First-principles data

Crystal, Symmetry, Functional, Remark, Highest-frequency Γ mode without LO–TO splitting [cm⁻¹]
LiBaIrH6, F-43m, GGA-PBEsol, without LO-TO splitting, 2016